First-principles data

Crystal	Space group	System	Method	Remark	Result
NaSr4B3N6	Im-3m, No. 229	Va_{N}⁰ center, 28-atom supercell, referenced to the pure elements	SCAN+rVV10	doubtful: it includes the strain energy of another functional's geometry	formation energy E_f 4.42 eV
K2LiGaAs2	Cmce	Zn substituting for Ga, 1 in 4	r²SCAN+rVV10	doubtful	cell spin magnetic moment 0.500 μB; largest local spin magnetic moment μ_spin 0.045 μB